DFT results

Within r²SCAN, In2AlGa2As4Bi (C2221) is found to have an average bond length from Ga to its 4 closest atoms of 2.551 angstrom.
Within PBEsol, ordered CuAl0.5Ga0.5Br4 (C2) is found to have an average bond length from Ga to its 4 closest atoms of 2.358 angstrom and an average bond length from Al to its 4 closest atoms of 2.326 angstrom.